Computed values

Formula, Symmetry, Case, Functional, Computed band gap [eV], experimental value
CuAl, P4/mmm, +2.25% biaxial strain parallel to (001), vdW-DF-cx, 0.00, "unstrained CuAl (C2/m): band gap = 0 eV (metallic, no gap)"
ZnSn2O3, C2/m, -, rSCAN, 1.59, -
ordered Mg0.5Zn0.5O, P3m1, "+1.6% [0001] uniaxial strain, lateral dimensions fixed", HSE06@PBE, 3.39, Mg0.5Zn0.5O (alloy): band gap = 4.5 eV (film)
RhRu7, Amm2, [001]–[100] shear strain: +3.6%, r2SCAN, 0.00, -